MgZnSnO4 [Imma] | SevenNet-0 (machine-learned potential) | formation energy from the elements: -1.91 eV/atom
Sn4SSeTe2 [#6] | DFT-LDA | formation energy from the elements: -0.33 eV/atom
GaB4N3As2 [#8] | r2SCAN+D3(BJ) | formation energy from the elements: -0.27 eV/atom
Mg3CdZn2Se6 [P3m1] | MS2 (remark: doubtful: it includes the strain energy of another functional's geometry) | formation energy from the elements: -0.97 eV/atom
LiLa2ZnIn2 [#187] | MACE-MPA-0 (machine-learned potential) | formation energy from the elements: -0.41 eV/atom
TiWIr3Ni3 [#25] | DFT (PBE) | formation energy from the elements: -0.38 eV/atom
T′-phase lanthanum cuprate | revTPSS (remark: doubtful: it includes the strain energy of another functional's geometry) | formation energy from the elements: -2.63 eV/atom
HfNbC2 [#74] | DFT (PBE) | formation energy from the elements: -0.81 eV/atom